Relaxed structures from a DFT study of Sn on Ti's site at the top of the slip by 1/3[-12-10] on (10-10) in Ti (P63/mmc)

They can include metastable forms and reference structures, such as a clean host or a free molecule. Learned potentials proposed many of the starting structures, and made any amorphous part.

A guest at one site (SnTi143, net moment 1.6 μB), relaxed in r2SCAN with the slip held:
144
Lattice="5.8718 -9.2776 0 5.8718 9.2776 0 0.4404 0 23.0666" pbc="T T T"
Ti 5.873 -5.799 0.771
Ti 2.935 -1.164 0.766
Ti 5.871 -1.159 0.772
Ti 8.807 -1.156 0.773
Ti 2.935 3.484 0.766
Ti 5.871 3.478 0.772
Ti 8.807 3.476 0.773
Ti 5.873 8.118 0.771
Ti 4.404 -3.486 1.633
Ti 7.34 -3.475 1.633
Ti 1.471 1.16 1.636
Ti 4.398 1.16 1.629
Ti 7.34 1.16 1.643
Ti 10.279 1.16 1.64
Ti 4.404 5.805 1.633
Ti 7.34 5.794 1.633
Ti 4.403 -5.803 3.315
Ti 7.341 -5.796 3.298
Ti 1.469 -1.162 3.298
Ti 4.401 -1.161 3.289
Ti 7.342 -1.161 3.318
Ti 10.274 -1.155 3.315
Ti 4.401 3.481 3.289
Ti 7.342 3.481 3.318
Ti 5.879 -8.118 4.199
Ti 2.941 -3.486 4.19
Ti 5.866 -3.484 4.187
Ti 8.812 -3.472 4.19
Ti 2.937 1.16 4.197
Ti 5.865 1.16 4.186
Ti 8.808 1.16 4.202
Ti 5.866 5.803 4.187
Ti 5.891 -5.803 5.834
Ti 2.935 -1.189 5.818
Ti 5.847 -1.167 5.812
Ti 8.814 -1.149 5.844
Ti 2.935 3.508 5.818
Ti 5.847 3.487 5.812
Ti 8.814 3.468 5.844
Ti 5.891 8.122 5.834
Ti 7.327 -3.452 6.743
Ti 4.403 1.16 6.746
Ti 7.306 1.16 6.75
Ti 7.327 5.771 6.743
Ti 4.416 -3.494 6.775
Ti 1.494 1.16 6.758
Ti 10.285 1.16 6.773
Ti 4.416 5.813 6.775
Ti 7.336 -5.733 8.281
Ti 1.464 -1.225 8.281
Ti 4.415 -1.181 8.313
Ti 7.322 -1.137 8.311
Ti 4.415 3.5 8.313
Ti 7.322 3.456 8.311
Ti 4.414 -5.798 8.368
Ti 10.286 -1.16 8.368
Ti 2.92 -3.46 9.331
Ti 8.792 -3.498 9.331
Ti 8.809 1.16 9.34
Ti 5.797 -8.118 9.39
Ti 5.892 -3.455 9.425
Sn 2.907 1.16 9.418
Ti 5.892 5.775 9.425
Ti 5.966 1.16 9.497
Ti 4.869 -5.807 11.038
Ti 7.765 -5.738 10.981
Ti 1.893 -1.22 10.981
Ti 4.867 -1.153 11.044
Ti 7.748 -1.153 10.96
Ti 10.741 -1.151 11.038
Ti 4.867 3.473 11.044
Ti 7.748 3.473 10.96
Ti 3.37 -3.489 12.017
Ti 9.242 -3.469 12.017
Ti 9.234 1.16 12.032
Ti 6.321 -8.118 12.079
Ti 6.303 -3.475 12.078
Ti 6.324 1.16 12.131
Ti 6.303 5.794 12.078
Ti 3.401 1.16 12.198
Ti 6.326 -5.809 13.628
Ti 3.376 -1.169 13.611
Ti 6.31 -1.163 13.647
Ti 9.237 -1.162 13.607
Ti 3.376 3.488 13.611
Ti 6.31 3.482 13.647
Ti 9.237 3.482 13.607
Ti 6.326 8.129 13.628
Ti 10.709 1.16 14.547
Ti 4.843 -3.485 14.551
Ti 7.777 -3.481 14.554
Ti 1.933 1.16 14.59
Ti 4.828 1.16 14.607
Ti 7.788 1.16 14.569
Ti 4.843 5.805 14.551
Ti 7.777 5.801 14.554
Ti 4.844 -5.801 16.184
Ti 7.786 -5.792 16.201
Ti 1.914 -1.166 16.201
Ti 4.837 -1.168 16.201
Ti 7.782 -1.162 16.193
Ti 10.716 -1.158 16.184
Ti 4.837 3.487 16.201
Ti 7.782 3.481 16.193
Ti 6.31 -8.118 17.076
Ti 3.376 -3.483 17.078
Ti 6.31 -3.479 17.079
Ti 9.248 -3.475 17.078
Ti 3.376 1.16 17.111
Ti 6.315 1.16 17.088
Ti 9.252 1.16 17.087
Ti 6.31 5.798 17.079
Ti 6.31 -5.801 18.749
Ti 6.31 8.12 18.749
Ti 3.377 -1.166 18.759
Ti 6.313 -1.16 18.754
Ti 9.249 -1.16 18.753
Ti 3.377 3.486 18.759
Ti 6.313 3.48 18.754
Ti 9.249 3.48 18.753
Ti 4.846 -3.48 19.618
Ti 7.778 -3.479 19.616
Ti 1.908 1.16 19.624
Ti 4.845 1.16 19.625
Ti 7.783 1.16 19.62
Ti 10.715 1.16 19.62
Ti 4.846 5.8 19.618
Ti 7.778 5.798 19.616
Ti 4.845 -5.799 21.3
Ti 7.779 -5.797 21.299
Ti 1.907 -1.161 21.299
Ti 4.844 -1.16 21.301
Ti 7.78 -1.16 21.299
Ti 10.717 -1.159 21.3
Ti 4.844 3.48 21.301
Ti 7.78 3.48 21.299
Ti 6.312 -8.118 22.159
Ti 3.376 -3.482 22.153
Ti 6.312 -3.479 22.157
Ti 9.248 -3.476 22.153
Ti 3.374 1.16 22.157
Ti 6.314 1.16 22.158
Ti 9.248 1.16 22.159
Ti 6.312 5.798 22.157

A guest at one site (SnTi143, net moment 1 μB), relaxed in r2SCAN with the slip held:
144
Lattice="5.8718 -9.2776 0 5.8718 9.2776 0 0.4404 0 23.0666" pbc="T T T"
Ti 5.867 -5.799 0.776
Ti 2.936 -1.159 0.773
Ti 5.874 -1.159 0.769
Ti 8.808 -1.16 0.773
Ti 2.939 3.479 0.78
Ti 5.866 3.479 0.775
Ti 8.811 3.479 0.777
Ti 5.874 8.117 0.769
Ti 4.408 -3.475 1.643
Ti 7.337 -3.487 1.638
Ti 1.466 1.168 1.638
Ti 4.403 1.157 1.644
Ti 7.338 1.16 1.634
Ti 10.28 1.156 1.643
Ti 4.403 5.801 1.644
Ti 7.338 5.798 1.634
Ti 4.402 -5.799 3.312
Ti 7.334 -5.799 3.329
Ti 1.469 -1.15 3.295
Ti 4.411 -1.159 3.324
Ti 7.341 -1.169 3.295
Ti 10.283 -1.16 3.324
Ti 4.403 3.479 3.318
Ti 7.332 3.479 3.304
Ti 5.874 -8.115 4.214
Ti 2.921 -3.48 4.183
Ti 5.874 -3.482 4.214
Ti 8.804 -3.479 4.203
Ti 2.932 1.16 4.203
Ti 5.888 1.159 4.197
Ti 8.793 1.161 4.183
Ti 5.888 5.799 4.197
Ti 2.925 -1.159 5.811
Ti 5.903 -1.168 5.836
Ti 8.797 -1.16 5.811
Ti 2.954 3.479 5.843
Ti 8.786 3.479 5.827
Ti 5.903 8.126 5.836
Ti 5.832 -5.799 5.858
Ti 5.875 3.479 5.854
Ti 4.357 -3.452 6.727
Ti 4.417 1.137 6.717
Ti 10.229 1.132 6.727
Ti 4.417 5.821 6.717
Ti 7.366 -3.463 6.785
Ti 1.494 1.144 6.785
Ti 7.347 1.168 6.781
Ti 7.347 5.79 6.781
Ti 4.368 -5.799 8.274
Ti 7.383 -1.179 8.336
Ti 10.295 -1.17 8.303
Ti 1.511 -1.14 8.336
Ti 4.423 -1.15 8.303
Ti 4.36 3.479 8.298
Sn 7.294 -5.799 8.447
Ti 7.34 3.479 8.397
Ti 5.835 1.184 9.33
Ti 5.835 5.775 9.33
Ti 5.834 -8.184 9.354
Ti 2.97 -3.478 9.433
Ti 5.834 -3.413 9.354
Ti 8.848 -3.434 9.44
Ti 2.976 1.115 9.44
Ti 8.842 1.158 9.433
Ti 4.831 -5.799 10.932
Ti 10.67 -1.182 10.947
Ti 4.798 -1.138 10.947
Ti 7.763 -1.179 11.032
Ti 1.891 -1.141 11.032
Ti 4.862 3.479 10.987
Ti 7.828 3.479 11.089
Ti 7.854 -5.799 11.167
Ti 6.284 -8.121 12.043
Ti 6.284 -3.476 12.043
Ti 6.316 1.161 12.015
Ti 6.316 5.797 12.015
Ti 3.389 -3.464 12.08
Ti 9.26 -3.488 12.076
Ti 9.26 1.144 12.08
Ti 3.388 1.168 12.076
Ti 6.293 -5.799 13.633
Ti 3.374 -1.152 13.631
Ti 6.297 -1.158 13.603
Ti 9.245 -1.167 13.631
Ti 6.31 3.479 13.628
Ti 9.271 3.479 13.636
Ti 6.297 8.116 13.603
Ti 3.41 3.479 13.674
Ti 7.773 -3.489 14.54
Ti 1.901 1.17 14.54
Ti 7.778 1.16 14.542
Ti 7.778 5.798 14.542
Ti 4.844 -3.472 14.562
Ti 4.854 1.154 14.556
Ti 10.716 1.153 14.562
Ti 4.854 5.805 14.556
Ti 4.846 -5.799 16.199
Ti 7.775 -5.799 16.2
Ti 1.901 -1.158 16.176
Ti 4.845 -1.157 16.197
Ti 7.773 -1.162 16.176
Ti 10.717 -1.162 16.197
Ti 4.856 3.479 16.201
Ti 7.784 3.479 16.191
Ti 6.314 -8.119 17.081
Ti 3.373 -3.476 17.076
Ti 6.314 -3.478 17.081
Ti 9.245 -3.48 17.068
Ti 3.374 1.16 17.068
Ti 6.317 1.16 17.081
Ti 9.245 1.157 17.076
Ti 6.317 5.798 17.081
Ti 3.372 -1.157 18.747
Ti 6.315 -1.16 18.75
Ti 9.243 -1.162 18.747
Ti 6.315 8.118 18.75
Ti 6.31 -5.799 18.756
Ti 3.379 3.479 18.751
Ti 6.315 3.479 18.756
Ti 9.248 3.479 18.751
Ti 4.843 -3.476 19.616
Ti 7.781 -3.483 19.618
Ti 1.909 1.164 19.618
Ti 4.844 1.158 19.613
Ti 7.781 1.16 19.619
Ti 10.715 1.157 19.616
Ti 4.844 5.8 19.613
Ti 7.781 5.799 19.619
Ti 4.843 -5.799 21.297
Ti 7.781 -5.799 21.307
Ti 1.909 -1.159 21.297
Ti 4.844 -1.159 21.298
Ti 7.781 -1.16 21.297
Ti 10.715 -1.161 21.298
Ti 4.843 3.479 21.296
Ti 7.782 3.479 21.304
Ti 6.311 -8.118 22.158
Ti 3.378 -3.478 22.159
Ti 6.311 -3.479 22.158
Ti 9.249 -3.48 22.16
Ti 3.377 1.16 22.16
Ti 6.31 1.16 22.156
Ti 9.25 1.159 22.159
Ti 6.31 5.798 22.156

A guest at one site (SnTi143, net moment 0.7 μB), relaxed in r2SCAN with the slip held:
144
Lattice="5.8718 -9.2776 0 5.8718 9.2776 0 0.4404 0 23.0666" pbc="T T T"
Ti 5.872 -5.797 0.761
Ti 2.935 -1.161 0.759
Ti 5.873 -1.16 0.777
Ti 8.807 -1.161 0.774
Ti 2.935 3.48 0.759
Ti 5.873 3.479 0.777
Ti 8.807 3.48 0.774
Ti 5.872 8.116 0.761
Ti 4.402 -3.478 1.638
Ti 7.341 -3.468 1.635
Ti 1.468 1.16 1.623
Ti 4.406 1.16 1.638
Ti 7.342 1.16 1.646
Ti 10.272 1.16 1.637
Ti 4.402 5.798 1.638
Ti 7.341 5.788 1.635
Ti 4.413 -5.794 3.308
Ti 7.342 -5.768 3.28
Ti 1.47 -1.191 3.28
Ti 4.391 -1.166 3.31
Ti 10.285 -1.164 3.308
Ti 7.342 -1.146 3.325
Ti 4.391 3.485 3.31
Ti 7.342 3.466 3.325
Ti 5.883 -8.118 4.162
Ti 2.941 -3.486 4.206
Ti 5.866 -3.471 4.198
Ti 8.813 -3.472 4.206
Ti 2.926 1.16 4.167
Ti 5.85 1.16 4.207
Ti 8.829 1.16 4.219
Ti 5.866 5.79 4.198
Ti 5.862 -5.77 5.83
Ti 2.944 -1.19 5.847
Ti 5.861 -1.156 5.844
Ti 2.944 3.509 5.847
Ti 5.861 3.475 5.844
Ti 5.862 8.089 5.83
Ti 8.821 -1.158 5.854
Ti 8.821 3.478 5.854
Sn 1.465 1.16 6.738
Ti 4.416 -3.473 6.778
Ti 7.326 -3.494 6.757
Ti 4.416 1.16 6.83
Ti 7.331 1.16 6.756
Ti 10.279 1.16 6.831
Ti 4.416 5.792 6.778
Ti 7.326 5.813 6.757
Ti 7.324 -5.752 8.321
Ti 1.452 -1.206 8.321
Ti 7.338 -1.156 8.307
Ti 7.338 3.475 8.307
Ti 4.356 -5.752 8.398
Ti 4.469 -1.184 8.405
Ti 10.228 -1.206 8.398
Ti 4.469 3.503 8.405
Ti 2.905 -3.456 9.339
Ti 8.777 -3.502 9.339
Ti 2.922 1.16 9.326
Ti 8.793 1.16 9.345
Ti 5.856 -8.118 9.397
Ti 5.906 -3.482 9.46
Ti 5.909 1.16 9.457
Ti 5.906 5.802 9.46
Ti 7.771 -5.819 10.942
Ti 7.749 -1.174 10.947
Ti 1.899 -1.139 10.942
Ti 7.749 3.493 10.947
Ti 4.864 -5.802 11.068
Ti 4.865 -1.156 11.086
Ti 10.735 -1.156 11.068
Ti 4.865 3.475 11.086
Ti 6.325 -8.118 12.049
Ti 3.363 -3.48 12.018
Ti 9.235 -3.478 12.018
Ti 3.376 1.16 12.024
Ti 9.22 1.16 12.024
Ti 6.326 -3.486 12.098
Ti 6.329 1.16 12.101
Ti 6.326 5.805 12.098
Ti 6.326 -5.806 13.635
Ti 3.364 -1.162 13.614
Ti 6.327 -1.161 13.641
Ti 9.232 -1.161 13.609
Ti 3.364 3.481 13.614
Ti 6.327 3.48 13.641
Ti 9.232 3.48 13.609
Ti 6.326 8.126 13.635
Ti 4.841 -3.48 14.539
Ti 1.915 1.16 14.549
Ti 4.841 1.16 14.543
Ti 10.71 1.16 14.524
Ti 4.841 5.8 14.539
Ti 7.782 -3.481 14.559
Ti 7.785 1.16 14.566
Ti 7.782 5.801 14.559
Ti 4.839 -5.801 16.177
Ti 7.784 -5.801 16.193
Ti 1.912 -1.157 16.193
Ti 4.841 -1.161 16.183
Ti 7.784 -1.162 16.197
Ti 10.711 -1.157 16.177
Ti 4.841 3.48 16.183
Ti 7.784 3.481 16.197
Ti 6.308 -8.118 17.063
Ti 3.38 -3.479 17.077
Ti 6.309 -3.481 17.07
Ti 9.252 -3.479 17.077
Ti 3.38 1.16 17.077
Ti 6.311 1.16 17.072
Ti 9.251 1.16 17.079
Ti 6.309 5.801 17.07
Ti 6.31 -5.801 18.743
Ti 3.378 -1.16 18.748
Ti 6.311 -1.161 18.746
Ti 9.251 -1.16 18.749
Ti 3.378 3.479 18.748
Ti 6.311 3.48 18.746
Ti 9.251 3.48 18.749
Ti 6.31 8.12 18.743
Ti 4.845 -3.479 19.615
Ti 7.779 -3.477 19.611
Ti 1.908 1.16 19.61
Ti 4.846 1.16 19.615
Ti 7.78 1.16 19.614
Ti 10.715 1.16 19.615
Ti 4.845 5.798 19.615
Ti 7.779 5.797 19.611
Ti 4.845 -5.798 21.296
Ti 7.779 -5.797 21.292
Ti 1.907 -1.162 21.292
Ti 4.845 -1.16 21.296
Ti 7.78 -1.158 21.297
Ti 10.717 -1.16 21.296
Ti 4.845 3.479 21.296
Ti 7.78 3.477 21.297
Ti 3.376 1.16 22.15
Ti 6.313 -8.118 22.151
Ti 3.376 -3.482 22.153
Ti 6.312 -3.475 22.155
Ti 9.248 -3.476 22.153
Ti 6.311 1.16 22.162
Ti 9.249 1.16 22.16
Ti 6.312 5.795 22.155

A guest at one site (SnTi143), relaxed in r2SCAN with the slip held:
144
Lattice="5.8718 -9.2776 0 5.8718 9.2776 0 0.4404 0 23.0666" pbc="T T T"
Ti 5.862 -5.799 0.745
Ti 5.881 3.479 0.744
Ti 5.872 -1.16 0.773
Ti 8.808 -1.178 0.766
Ti 2.936 -1.142 0.766
Sn 2.935 3.479 0.783
Ti 8.808 3.479 0.773
Ti 5.872 8.118 0.773
Ti 4.408 -3.479 1.634
Ti 7.335 1.16 1.633
Ti 10.28 1.16 1.634
Ti 7.335 5.798 1.633
Ti 7.335 -3.442 1.654
Ti 1.464 1.123 1.654
Ti 4.408 1.122 1.653
Ti 4.408 5.836 1.653
Ti 4.416 -5.799 3.307
Ti 7.357 -5.799 3.344
Ti 1.468 -1.171 3.315
Ti 4.404 -1.171 3.315
Ti 7.34 -1.149 3.315
Ti 10.276 -1.149 3.315
Ti 4.386 3.479 3.344
Ti 7.327 3.479 3.306
Ti 5.883 -8.122 4.205
Ti 2.936 -3.489 4.199
Ti 5.883 -3.475 4.205
Ti 5.861 1.156 4.205
Ti 8.807 1.17 4.199
Ti 5.861 5.803 4.205
Ti 8.808 -3.45 4.257
Ti 2.936 1.13 4.257
Ti 5.873 -5.799 5.845
Ti 5.872 -1.16 5.844
Ti 5.87 3.479 5.843
Ti 8.808 3.479 5.835
Ti 5.872 8.118 5.844
Ti 2.936 -1.173 5.853
Ti 8.808 -1.147 5.853
Ti 2.936 3.479 5.867
Ti 4.404 -3.481 6.769
Ti 7.34 -3.476 6.793
Ti 1.468 1.157 6.793
Ti 4.405 1.156 6.793
Ti 7.339 1.161 6.769
Ti 10.276 1.162 6.769
Ti 4.405 5.802 6.793
Ti 7.339 5.798 6.769
Ti 4.403 -5.799 8.34
Ti 1.467 -1.165 8.347
Ti 4.405 -1.166 8.347
Ti 7.338 -1.155 8.347
Ti 10.277 -1.154 8.347
Ti 4.407 3.479 8.349
Ti 7.339 3.479 8.336
Ti 7.337 -5.799 8.353
Ti 5.869 -8.118 9.386
Ti 2.935 -3.482 9.38
Ti 5.869 -3.479 9.386
Ti 8.809 -3.477 9.39
Ti 2.937 1.158 9.39
Ti 5.874 1.16 9.389
Ti 8.806 1.162 9.38
Ti 5.874 5.798 9.389
Ti 4.845 -5.799 11.009
Ti 7.784 -5.799 11.018
Ti 1.908 -1.162 11.011
Ti 4.844 -1.161 11.012
Ti 7.78 -1.157 11.011
Ti 10.716 -1.158 11.012
Ti 4.843 3.479 11.013
Ti 7.777 3.479 11.003
Ti 6.314 -8.118 12.05
Ti 3.376 -3.48 12.047
Ti 6.314 -3.479 12.05
Ti 9.248 1.161 12.047
Ti 9.249 -3.479 12.052
Ti 3.377 1.16 12.052
Ti 6.311 1.16 12.052
Ti 6.311 5.798 12.052
Ti 6.313 -5.799 13.62
Ti 3.376 -1.16 13.618
Ti 6.312 -1.16 13.619
Ti 9.248 -1.159 13.618
Ti 3.377 3.479 13.623
Ti 6.312 3.479 13.619
Ti 9.247 3.479 13.617
Ti 6.312 8.118 13.619
Ti 4.845 -3.479 14.545
Ti 7.78 -3.479 14.549
Ti 1.909 1.16 14.549
Ti 4.844 1.16 14.55
Ti 7.78 1.159 14.545
Ti 10.717 1.16 14.545
Ti 4.844 5.799 14.55
Ti 7.78 5.799 14.545
Ti 4.845 -5.799 16.185
Ti 7.78 -5.799 16.189
Ti 1.909 -1.16 16.185
Ti 4.844 -1.16 16.185
Ti 7.781 -1.159 16.185
Ti 10.715 -1.159 16.185
Ti 4.845 3.479 16.189
Ti 7.779 3.479 16.186
Ti 6.315 -8.12 17.072
Ti 3.376 -3.477 17.069
Ti 6.315 -3.477 17.072
Ti 9.248 -3.484 17.074
Ti 3.376 1.165 17.074
Ti 6.31 1.158 17.073
Ti 9.248 1.157 17.069
Ti 6.31 5.801 17.073
Ti 6.312 -5.799 18.742
Ti 3.376 -1.15 18.741
Ti 9.248 -1.169 18.741
Ti 6.312 3.479 18.742
Ti 9.248 3.479 18.736
Ti 6.312 -1.16 18.75
Ti 3.376 3.479 18.76
Ti 6.312 8.118 18.75
Ti 4.836 -3.477 19.603
Ti 7.777 -3.479 19.622
Ti 1.906 1.16 19.622
Ti 4.847 1.16 19.622
Ti 7.789 1.158 19.603
Ti 10.707 1.158 19.603
Ti 4.847 5.799 19.622
Ti 7.789 5.801 19.603
Ti 4.834 -5.799 21.283
Ti 7.753 -5.799 21.304
Ti 1.917 -1.153 21.288
Ti 4.835 -1.153 21.288
Ti 7.789 -1.166 21.288
Ti 10.707 -1.166 21.288
Ti 4.871 3.479 21.304
Ti 7.79 3.479 21.283
Ti 6.275 -8.143 22.133
Ti 3.376 -3.48 22.145
Ti 6.275 -3.454 22.133
Ti 6.35 1.135 22.133
Ti 9.248 1.161 22.145
Ti 6.35 5.824 22.133
Ti 9.248 -3.447 22.156
Ti 3.376 1.128 22.156

A guest at one site (SnTi143, net moment 0.1 μB), relaxed in r2SCAN with the slip held:
144
Lattice="5.8718 -9.2776 0 5.8718 9.2776 0 0.4404 0 23.0666" pbc="T T T"
Ti 5.891 -5.799 0.802
Ti 2.937 -1.171 0.772
Ti 5.871 -1.148 0.772
Ti 8.809 -1.149 0.772
Ti 2.916 3.479 0.801
Ti 5.859 3.479 0.763
Ti 8.82 3.479 0.763
Ti 5.871 8.107 0.772
Ti 4.415 -3.476 1.643
Ti 4.393 1.156 1.643
Ti 7.34 1.171 1.639
Ti 10.287 1.156 1.643
Ti 4.393 5.802 1.643
Ti 7.34 5.787 1.639
Ti 7.34 -3.447 1.691
Ti 1.468 1.128 1.691
Ti 4.403 -5.799 3.317
Ti 7.339 -5.799 3.336
Ti 1.468 -1.171 3.327
Ti 4.404 -1.16 3.318
Ti 10.276 -1.16 3.318
Ti 7.34 -1.149 3.327
Ti 4.405 3.479 3.317
Ti 7.34 3.479 3.311
Ti 5.871 -8.12 4.223
Ti 2.936 -3.48 4.203
Ti 5.871 -3.477 4.223
Ti 8.808 -3.477 4.222
Ti 2.937 1.158 4.222
Ti 5.871 1.16 4.203
Ti 8.808 1.161 4.203
Ti 5.871 5.798 4.203
Ti 2.938 -1.164 5.849
Ti 5.87 -1.155 5.849
Ti 8.809 -1.155 5.849
Ti 5.87 3.479 5.84
Ti 8.809 3.479 5.841
Ti 5.87 8.113 5.849
Ti 5.871 -5.799 5.854
Ti 2.937 3.479 5.853
Ti 4.404 -3.48 6.778
Ti 7.34 -3.477 6.781
Ti 1.468 1.157 6.781
Ti 4.404 1.159 6.779
Ti 7.339 1.162 6.772
Ti 10.275 1.16 6.778
Ti 4.404 5.799 6.779
Ti 7.339 5.796 6.772
Ti 4.4 -5.799 8.347
Ti 7.341 -5.799 8.349
Ti 1.468 -1.162 8.346
Ti 4.404 -1.16 8.346
Ti 7.34 -1.158 8.346
Ti 10.276 -1.159 8.346
Ti 4.407 3.479 8.343
Ti 7.339 3.479 8.341
Ti 5.872 -8.117 9.386
Ti 2.934 -3.479 9.384
Ti 5.872 -3.48 9.386
Ti 8.809 -3.48 9.388
Ti 2.937 1.16 9.388
Ti 5.872 1.159 9.385
Ti 8.806 1.159 9.384
Ti 5.872 5.799 9.385
Ti 4.847 -5.799 11.013
Ti 7.781 -5.799 11.014
Ti 1.908 -1.161 11.01
Ti 4.844 -1.159 11.01
Ti 7.78 -1.159 11.01
Ti 10.716 -1.16 11.01
Ti 4.842 3.479 11.007
Ti 7.78 3.479 11.007
Ti 3.377 -3.479 12.046
Ti 6.311 1.16 12.047
Ti 9.249 1.16 12.046
Ti 6.311 5.798 12.047
Ti 6.313 -8.118 12.051
Ti 6.313 -3.479 12.051
Ti 9.248 -3.479 12.052
Ti 3.376 1.16 12.052
Ti 6.313 -5.799 13.622
Ti 3.376 -1.16 13.617
Ti 6.312 -1.16 13.618
Ti 9.248 -1.159 13.617
Ti 3.377 3.479 13.621
Ti 6.311 3.479 13.617
Ti 9.249 3.479 13.618
Ti 6.312 8.118 13.618
Ti 4.846 -3.478 14.545
Ti 7.781 -3.484 14.547
Ti 1.909 1.165 14.547
Ti 4.842 1.158 14.546
Ti 7.78 1.156 14.541
Ti 10.718 1.159 14.545
Ti 4.842 5.801 14.546
Ti 7.78 5.802 14.541
Ti 4.844 -5.799 16.18
Ti 7.78 -5.799 16.198
Ti 1.909 -1.151 16.179
Ti 4.844 -1.16 16.188
Ti 7.78 -1.168 16.179
Ti 10.716 -1.16 16.188
Ti 4.845 3.479 16.18
Ti 7.78 3.479 16.174
Ti 6.309 -8.118 17.078
Ti 3.368 -3.477 17.061
Ti 6.309 -3.479 17.078
Ti 9.251 -3.479 17.079
Ti 3.379 1.159 17.079
Ti 6.321 1.157 17.061
Ti 9.24 1.157 17.061
Ti 6.321 5.801 17.061
Ti 3.368 -1.153 18.736
Ti 6.321 -1.167 18.736
Ti 9.24 -1.166 18.736
Ti 6.321 3.479 18.731
Ti 9.238 3.479 18.731
Ti 6.321 8.125 18.736
Ti 6.285 -5.799 18.751
Ti 3.404 3.479 18.752
Ti 4.806 -3.454 19.59
Ti 7.78 -3.446 19.612
Ti 1.909 1.127 19.612
Ti 4.882 1.133 19.59
Ti 10.678 1.134 19.59
Ti 7.78 1.161 19.602
Ti 4.882 5.825 19.59
Ti 7.78 5.797 19.602
Ti 4.833 -5.799 21.267
Sn 7.779 -5.799 21.301
Ti 4.845 -1.16 21.298
Ti 7.78 -1.178 21.291
Ti 10.716 -1.159 21.298
Ti 1.909 -1.141 21.291
Ti 4.855 3.479 21.266
Ti 7.78 3.479 21.295
Ti 3.38 -3.479 22.149
Ti 6.308 1.16 22.149
Ti 9.252 1.16 22.149
Ti 6.308 5.798 22.149
Ti 6.308 -8.154 22.169
Ti 6.308 -3.443 22.169
Ti 9.253 -3.443 22.168
Ti 3.381 1.124 22.168
